Calculated properties

We ran HSE06 hybrid DFT on a random solid solution of Cu2ZnSi0.75Ge0.25S4 (space group Pmn21, #31) and found that its calculated band gap Eg is 2.31 eV.